Calculations on aluminum scandium indium nitride (Al3Sc2In2N7) (I4/mmm) with DFT (PBEsol) yield a volume of 11 Å³/atom.
Calculations on barium zirconium oxide (Ba4Zr3O10) (I4/mmm) with DFT (r2SCAN) yield a formation energy of -3.6 eV/atom.
Calculations on molybdenum cobalt nickel silicide (Mo4CoNi3Si4) (Pm) with mBEEF (remark: doubtful: it includes the strain energy of another functional's geometry) yield a formation energy of -0.4 eV/atom.
With hybrid DFT (HSE06), we obtain for titanium platinum nickel germanide (TiPtNi2Ge2) (P4mm) a bulk modulus of 179 GPa.
Calculations on Cl6NS2Sb (Immm) with evGW0@r²SCAN yield a calculated smallest direct gap of 4.641 eV.
With optB86b-vdW, we obtain for intermetallic LaPdAuSn2 (P4/nmm) a calculated band gap of 0.0 eV.
With LAK, we obtain for AsBa2GePd6 (R-3m) a density of states within about 0.2 eV of the Fermi level of 0.410 states/eV per atom.
With EV93, we obtain for Na4SO5 (I4) a mean electron effective mass of 0.57 m_e.
Calculations on Ga3NAs2 (P3m1) with OFR2 yield a density of states within about 0.4 eV of the Fermi level of 0.086 states/eV per atom.
With DFT (PBEsol), we obtain for intermetallic CrRu2 (C2/m) ((001) in-plane biaxial strain of +1.2%) a density of states within about 0.2 eV of the Fermi level of 1.049 states/eV per atom, an energy relative to the unstrained cell of 5.862 meV/atom and a mean in-plane stress, positive in tension of 6.682 GPa.
Calculations on PtS2Te2V (P2/m) with r²SCAN+D3(BJ) yield a density of states within about 0.2 eV of the Fermi level of 0.388 states/eV per atom, a spin polarisation near the Fermi level of 45.04 % and a largest spin moment on one atom of 1.669 μB.
With DFT (LDA), we obtain for CClN (P4/nmm) a formation energy of 0.3 eV/atom.
Calculations on calcium tantalum platinum silicide (Ca2TaPt4Si3) (P-4m2) with SevenNet-0 (machine-learned potential) yield a volume of 18 Å³/atom.
With mBJ, we obtain for ordered Ga0.2Al0.8P0.8As0.2 (R3m) (under +3.6% shear between [0001] and [11-20]) a mean electron effective mass of 0.39 m_e.
With hybrid DFT (HSE06), we obtain for intermetallic SrLi2Ni (Cmcm) a calculated band gap of 0.0 eV.
With PET-OMat-S (machine-learned potential), we obtain for intermetallic Mg4Ce2PtCu (Amm2) (under +2.25% shear between [100] and [010]) an energy relative to the unstrained cell of 1.783 meV/atom and a shear stress of 1.121 GPa.